| Formula | Space group | System | Functional | Remark | Highest Γ-point phonon frequency [cm-1] |
|---|---|---|---|---|---|
| B<sub>3</sub>Sb<sub>2</sub>As | No. 44 | biaxially strained by -0.75% in the (001) plane | PBEsol | without LO-TO splitting | 680 |
| Y<sub>3</sub>InN<sub>4</sub> | No. 139 | - | MACE-MPA-0 (machine-learned potential) | without LO-TO splitting | 451 |
| GaSbSTe<sub>2</sub> | No. 160 | - | PBE+D3(BJ) | without LO-TO splitting | 233 |
| ordered Cd<sub>0.75</sub>Hg<sub>0.25</sub>Se | No. 156 | - | Stillinger-Weber (force field) | without LO-TO splitting | 257 |
| Na<sub>2</sub>MgSn | No. 194 | ε_[0001] = +2%, uniaxial | WC | without LO-TO splitting | 248 |
| ordered In<sub>0.5</sub>Al<sub>0.5</sub>P<sub>0.5</sub>As<sub>0.5</sub> | No. 25 | - | PBEsol | without LO-TO splitting | 399 |
| Sb<sub>2</sub>S<sub>2</sub>Te | No. 139 | - | PET-MAD-S 1.6 (machine-learned potential) | without LO-TO splitting | 291 |
| Sn3SiO8 | Immm | - | PBEsol | without LO-TO splitting | 797 |